Simulation summary

Formula, System, Method, Remark, Bader charge on Cu in the ground state [e], Bader charge of Cu with the core hole (hole charge included) [e]
bare Cu2O (111) substrate, "surface Cu atom (bonded to O, and to N of the adsorbate; 0.5 Å below the adsorbate-free surface's top heavy atom) beside intact adsorbed pyridine, areal coverage of 0.81 per square nanometer", r2SCAN on r2SCAN+rVV10 geometries, "another termination may be more stable; the surface is metastable, as it has a lower form; includes a rearrangement of the slab", 0.54, 1.11
bare Cu(111) surface, "surface Cu atom (bonded to 9 Cu, and to Mo of the adsorbate; 0.1 Å below the adsorbate-free surface's top heavy atom; Cu-Cu 2.45 to 2.58 Å, Cu-adsorbate Mo 3.07 Å) beside the adsorbed product of the step MoO2Cl2 → MoOCl2* + O*, areal coverage of 1.14 per square nanometer", r2SCAN on r2SCAN+rVV10 geometries, not fully relaxed in its magnetic state; the product may have lower forms, -0.04, 0.44